DFT results

12.7° [110] (-6 6 7)/(-7 7 5) asymmetric tilt grain boundary in CsCl-type NiAl by DFT (r2SCAN) (remark: not checked against measurements) → E_GB 1.15 J/m²
boundary in a bicrystal of WC-type TaN twinned on (60-61) by DFT (r2SCAN) (remark: not checked against measurements; a lower structure may exist) → E_GB 2.436 J/m², interfacial excess volume per unit area 0.46 Å